DFT (PBEsol) predicts that tetragonal BaScSiF [#129] (remark: without LO-TO splitting) has a top optical phonon of 311 cm⁻¹.
HSE06 hybrid DFT gives tetragonal Ag2MnPbS4 [#121] (remark: doubtful: it relaxed to a cell whose proportions differ from the given one's by over 8%) a net moment of 0.62 μB per atom.
DFT (PBEsol) gives monoclinic Pb2CdS2Se [#8] (+1% (001) biaxial strain) a lowest optical phonon at the zone centre (negative if imaginary) of 34.99 cm⁻¹.
PET-OMat-S (machine-learned potential) predicts that rhombohedral CdScSe2 [#166] (remark: without LO-TO splitting) has a top optical phonon of 277 cm⁻¹.
MACE-MPA-0 (machine-learned potential) gives orthorhombic K3AgCl4 [#65] (remark: doubtful: it relaxed to a cell whose proportions differ from the given one's by over 8%) a bulk modulus of 14 GPa.
MACE-MPA-0 (machine-learned potential) gives NaAg4Br5 [I4/mmm] (remark: without LO-TO splitting) a top optical phonon of 147 cm⁻¹.
r2SCAN meta-GGA predicts that rhombohedral Li2TlAsI6 [#148] (uniaxial [0001] strain of +1%) has a lowest optical phonon at the zone centre (negative if imaginary) of 29.49 cm⁻¹, a mean electronic relative permittivity of 5.229 and a long-wavelength refractive index (mean over directions) of 2.287.
DFT (PBEsol) predicts that orthorhombic cobalt digermanide [#64] (+1.5% (100) biaxial strain) has a lowest optical phonon at the zone centre (negative if imaginary) of 109.5 cm⁻¹.
HSE06 hybrid DFT gives tetragonal Nb5VAl2 [#139] a volume of 16.7 Å³ per atom.
r2SCAN meta-GGA predicts that monoclinic Lu2PdPtP2 [#8] has a density of 10.92 g/cm³, a mean distance to the nearest neighbour of 2.568 Å, a mean distance from Pt to its 3 nearest neighbours of 2.357 Å and a mean distance from Pd to its 3 nearest neighbours of 2.350 Å.
MACE-MPA-0 (machine-learned potential) gives TiVPd8 [P4/m] a volume of 15.1 Å³ per atom.
r2SCAN meta-GGA gives monoclinic Ca4NiPt3Ga2 [#8] an energy of formation of -0.86 eV per atom.
DFT (PBEsol) predicts that MgYNiCu [F-43m] has a volume of 17.0 Å³ per atom.
PET-OMat-S (machine-learned potential) gives orthorhombic Sn2Ge5C [#35] a lowest optical phonon at the zone centre (negative if imaginary) of 36.07 cm⁻¹.
HSE06 hybrid DFT predicts that rhombohedral LiTi2C [#160] has a lowest optical phonon at the zone centre (negative if imaginary) of 119.1 cm⁻¹.
r2SCAN+SOC predicts that tetragonal Hf4RhIn [#123] has a density of states within about 0.2 eV of the Fermi level of 0.607 states/eV per atom.